Computed values

Ca₂ZnHgAs₂ (calcium zinc mercury arsenide) (space group Cm) was studied in HISS, where its ΔH_mix relative to CaZnAs (C2/m) and CaHgAs (C2/m) equals -20.77 meV/atom.

Within hybrid DFT (HSE06), Ca₄Zn₃HgAs₄ (calcium zinc mercury arsenide) (space group P1) is found to have a ΔH_mix relative to CaZnAs (C2/m) and CaHgAs (C2/m) of -8.533 meV/atom.